DFT results

oxygen impurity at the CSL Σ3 (112)[1-10] symmetric tilt boundary in face-centred cubic rhodium, one solute per 0.71 nm² of boundary area
functional: r²SCAN
remark: this method missed its lab check
segregation energy at the most stable site, relative to an interstitial site in bulk Rh (negative = favorable segregation): -1.00 eV